[r2SCAN+rVV10] α-cristobalite SiO2(101) at a single-silanol coverage of 4.9 groups/nm², etch step (*O)3SiF + CH3F(g) → (*O)2SiF2 + *OCH3 (CH3F breaking the Si-O back bond), simulation box with 1.63 nm² in-plane area (remark: charges from the smooth valence density): QTAIM charge of the reacting Si atom in the transition state = 3.28 e, QTAIM charge of the reacting O atom in the transition state = -1.49 e, QTAIM charge of the reacting C atom in the transition state = 0.05 e, QTAIM charge of the reacting F atom in the transition state = -0.77 e